DFT results

Calculations on AlAsO4 in P3121 with r²SCAN yield a high-frequency dielectric constant ε∞ (r2SCAN) of 2.56.